crystal & space group & case & functional & average nearest-neighbour interatomic distance [Å] & slab thickness d between the centres of the outermost atoms [Å] & shortest nearest-neighbor distance [Å] \\
\hline
SrB6 & Pm-3m & (110) surface, 8.9 Å film & DFT (r2SCAN) & 1.871 & 7.607 & 1.621 \\